Simulation summary

1. Cu2O [Pn-3m], N on O's site next to a vacancy of O, charge 0, Cs but nearly C2v symmetry: RPBE at r2SCAN's lattice average distance between the defect N atom and 4 neighboring Cu atoms 1.804 Å